First-principles data

ZnBe3Se4 [I-42m] by r2SCAN+rVV10 => calculated band gap 3.07 eV
LiGaAs4 [P41] by r2SCANh => calculated band gap 1.71 eV
BePt₄S₅ [P4₂/m, no. 84] by DFT-HSE06 => calculated band gap 2.05 eV
Ga₅Al₇O₁₆ [R3m, no. 160] by DFT-r2SCAN => calculated band gap 2.90 eV